GeSiC in No. 164, neutral Si-on-C antisite defect, supercell size: 24 atoms by MN12-L -> density of states within about 0.4 eV of the Fermi energy 0.082 states/eV per atom
Co3AlCu3 in Cm by r²SCAN -> density of states within about 0.4 eV of the Fermi energy 0.552 states/eV per atom, spin polarization P close to the Fermi level -49.43 %, largest local spin magnetic moment μ_spin 1.996 Bohr magnetons
AuZn5 in P-62m, Al substituting for Zn (next to 3 Au and 9 Zn), 6.67% Al by HISS -> density of states within about 0.4 eV of the Fermi energy 0.175 states/eV per atom
Mn4AlSnC2 in No. 187, neutral vacancy on the C sublattice, supercell size: 32 atoms by r2SCAN+rVV10 (remark: not the ground state) -> density of states within about 0.4 eV of the Fermi energy 0.480 states/eV per atom, spin polarization P close to the Fermi level -37.87 %, total spin moment per cell 42.4 Bohr magnetons, largest local spin magnetic moment μ_spin 3.053 Bohr magnetons
V8N in No. 136 by GGA-PBEsol -> density of states within about 0.4 eV of the Fermi energy 1.029 states/eV per atom, G_VRH 71.02 GPa, E_VRH 192.2 GPa, elastic stiffness c11 309.6 GPa, elastic stiffness c12 187.1 GPa, elastic stiffness c13 154.1 GPa
ZrTiNb2Si8 in No. 21 by LDA -> density of states within about 0.4 eV of the Fermi energy 0.277 states/eV per atom
V10Mo in No. 12 by GGA-PBEsol -> density of states within about 0.4 eV of the Fermi energy 1.472 states/eV per atom, G_VRH 41.36 GPa, E_VRH 116.2 GPa, Hill-averaged Poisson ratio 0.405, polycrystalline longitudinal elastic wave velocity vl 6.107 km s⁻¹, polycrystalline shear wave velocity 2.439 km s⁻¹
epsilon-dititanium nitride by vdW-DF-cx -> density of states within about 0.4 eV of the Fermi energy 0.513 states/eV per atom